DFT results

- F_Si in tetragonal MoSi2(110) (Mo/Si termination, site depth 4.5 Å): BEEF-vdW on rescaled rev-vdW-DF2 geometries (remark: the same calculation in rev-vdW-DF2 missed its lab check on pure metals) substitution energy of F for Si (F referenced to gas-phase HF minus ½ H2, Si to solid Si) 3.49 eV
- single Mo-for-Ni substitution 4.0 Å under the mixed Ni–Si termination of NiSi(111), crystal axes b, a, c in order of increasing length: BEEF-vdW on rescaled rev-vdW-DF2 geometries (remark: the same calculation in rev-vdW-DF2 missed its lab check on pure metals) formation energy of substitutional Mo on the Ni site, referenced to solid Mo and ferromagnetic solid Ni 1.30 eV